DFT results

hexagonal perovskite RbMgH3 (space group P63/mmc), holes
functional: r²SCAN with spin–orbit coupling
thermopower S with 1e+18 carriers/cm³ at 300 K: 587 μV K⁻¹
thermopower S with 1e+19 carriers/cm³ at 300 K: 390 μV K⁻¹
thermopower S with 1e+20 carriers/cm³ at 300 K: 199 μV K⁻¹
thermopower S with 1e+21 carriers/cm³ at 300 K: 65 μV K⁻¹

MoP₂O₈ (space group P2₁2₁2, no. 18), electrons as charge carriers
functional: r²SCAN with spin–orbit coupling
remark: The electrons are so heavy that they may hop rather than move in bands, which the calculation assumes
thermopower S with 1e+18 carriers/cm³ at 300 K: -749 μV K⁻¹
thermopower S with 1e+19 carriers/cm³ at 300 K: -551 μV K⁻¹
thermopower S with 1e+20 carriers/cm³ at 300 K: -354 μV K⁻¹
thermopower S with 1e+21 carriers/cm³ at 300 K: -163 μV K⁻¹